DFT results

Calculations on monoclinic YCl$_4$ (space group C2/m, no. 12) with r²SCAN + SOC yield a valence spin splitting of 0.00 meV, a valence spin splitting coefficient α of 0.00 eV Å, a conduction spin splitting of 0.00 meV and a conduction spin splitting coefficient α of 0.00 eV Å.
With r²SCAN + SOC, we obtain for hexagonal BiTeBr (space group P6$_3$mc, no. 186) a valence spin splitting of 180 meV, a conduction spin splitting of 150 meV and a conduction spin splitting coefficient α of 2.3 eV Å.
Calculations on monoclinic CsK$_3$Cu$_2$P$_2$ (space group Pm, no. 6) with r²SCAN + SOC yield a valence spin splitting of 0.00 meV, a conduction spin splitting of 0.00 meV and a conduction spin splitting coefficient α of 0.08 eV Å.
Calculations on RhSeF (space group P3m1) with r²SCAN + SOC yield a valence spin splitting of 0.00 meV and a conduction spin splitting of 70 meV.
With r²SCAN + SOC, we obtain for rhombohedral CsYBe$_2$F$_8$ (space group R32, no. 155) a valence spin splitting of 36 meV, a valence spin splitting coefficient α of 0.18 eV Å and a conduction spin splitting of 0.00 meV.
With r²SCAN + SOC, we obtain for CaYAgTe2S (space group Cmcm) a valence spin splitting of 0.00 meV, a valence spin splitting coefficient α of 0.00 eV Å, a conduction spin splitting of 0.00 meV and a conduction spin splitting coefficient α of 0.00 eV Å.
With r²SCAN + SOC, we obtain for monoclinic AgCdInSe$_3$ (space group Cm, no. 8) a valence spin splitting of 2 meV, a valence spin splitting coefficient α of 0.24 eV Å, a conduction spin splitting of 1 meV and a conduction spin splitting coefficient α of 0.22 eV Å.
Calculations on C10H7Br2NO3S (space group P-1) with r²SCAN + SOC yield a valence spin splitting of 0.00 meV, a valence spin splitting coefficient α of 0.00 eV Å, a conduction spin splitting of 0.00 meV and a conduction spin splitting coefficient α of 0.00 eV Å.
With r²SCAN + SOC, we obtain for GaPO4 (space group R-3) a valence spin splitting of 0.00 meV, a valence spin splitting coefficient α of 0.00 eV Å, a conduction spin splitting of 0.00 meV and a conduction spin splitting coefficient α of 0.00 eV Å.
Calculations on orthorhombic Na$_3$WO$_4$F (space group Pnma, no. 62) with r²SCAN + SOC yield a valence spin splitting of 0.00 meV, a valence spin splitting coefficient α of 0.00 eV Å, a conduction spin splitting of 0.00 meV and a conduction spin splitting coefficient α of 0.00 eV Å.
With r²SCAN + SOC, we obtain for trigonal Bi$_3$TeBr$_7$ (space group P3m1, no. 156) a valence spin splitting of 130 meV, a conduction spin splitting of 0.00 meV and a conduction spin splitting coefficient α of 0.14 eV Å.
With r²SCAN + SOC, we obtain for C7H5Br2O2Re (space group P21/m) a valence spin splitting of 0.00 meV, a valence spin splitting coefficient α of 0.00 eV Å, a conduction spin splitting of 0.00 meV and a conduction spin splitting coefficient α of 0.00 eV Å.
With r²SCAN + SOC, we obtain for monoclinic CsK$_3$Cd$_2$Pb$_2$ (space group Pm, no. 6) a valence spin splitting of 44 meV, a conduction spin splitting of 81 meV and a conduction spin splitting coefficient α of 1.2 eV Å.
Calculations on LaAlO3 (space group Imma) with r²SCAN + SOC yield a valence spin splitting of 0.00 meV, a valence spin splitting coefficient α of 0.00 eV Å, a conduction spin splitting of 0.00 meV and a conduction spin splitting coefficient α of 0.00 eV Å.
With r²SCAN + SOC, we obtain for triclinic Cs$_4$Re$_6$(CN)$_4$S$_9$ (space group P$\bar{1}$, no. 2) a valence spin splitting of 0.00 meV, a valence spin splitting coefficient α of 0.00 eV Å, a conduction spin splitting of 0.00 meV and a conduction spin splitting coefficient α of 0.00 eV Å.
With r²SCAN + SOC, we obtain for orthorhombic LaAg$_5$Te$_4$ (space group Immm, no. 71) a valence spin splitting of 0.00 meV, a valence spin splitting coefficient α of 0.00 eV Å, a conduction spin splitting of 0.00 meV and a conduction spin splitting coefficient α of 0.00 eV Å.
Calculations on rhombohedral CdPtF$_6$ (space group R$\bar{3}$, no. 148) with r²SCAN + SOC yield a valence spin splitting of 0.00 meV, a valence spin splitting coefficient α of 0.00 eV Å, a conduction spin splitting of 0.00 meV and a conduction spin splitting coefficient α of 0.00 eV Å.
Calculations on rhombohedral MgIn$_2$Se$_2$S$_2$ (space group R$\bar{3}$m, no. 166) with r²SCAN + SOC yield a valence spin splitting of 0.00 meV, a valence spin splitting coefficient α of 0.00 eV Å, a conduction spin splitting of 0.00 meV and a conduction spin splitting coefficient α of 0.00 eV Å.
Calculations on cubic Cs$_2$RbIrBr$_6$ (space group Fm$\bar{3}$m, no. 225) with r²SCAN + SOC yield a valence spin splitting of 0.00 meV, a valence spin splitting coefficient α of 0.00 eV Å, a conduction spin splitting of 0.00 meV and a conduction spin splitting coefficient α of 0.00 eV Å.
With r²SCAN + SOC, we obtain for tetragonal Rb$_2$HfBr$_2$F$_4$ (space group I4/mmm, no. 139) a valence spin splitting of 0.00 meV, a valence spin splitting coefficient α of 0.00 eV Å, a conduction spin splitting of 0.00 meV and a conduction spin splitting coefficient α of 0.00 eV Å.
With r²SCAN + SOC, we obtain for monoclinic Cs$_3$RbMg$_2$Pb$_2$ (space group Pm, no. 6) a valence spin splitting of 35 meV, a conduction spin splitting of 10 meV and a conduction spin splitting coefficient α of 0.54 eV Å.
With r²SCAN + SOC, we obtain for Sr2Pd3O8 (space group R-3m) a valence spin splitting of 0.00 meV, a valence spin splitting coefficient α of 0.00 eV Å, a conduction spin splitting of 0.00 meV and a conduction spin splitting coefficient α of 0.00 eV Å.
Calculations on Cs2SnI5Br (space group I4mm) with r²SCAN + SOC yield a valence spin splitting of 0.00 meV, a valence spin splitting coefficient α of 0.08 eV Å, a conduction spin splitting of 0.00 meV and a conduction spin splitting coefficient α of 0.24 eV Å.
With r²SCAN + SOC, we obtain for orthorhombic K$_4$ICl$_3$ (space group Cmmm, no. 65) a valence spin splitting of 0.00 meV, a valence spin splitting coefficient α of 0.00 eV Å, a conduction spin splitting of 0.00 meV and a conduction spin splitting coefficient α of 0.00 eV Å.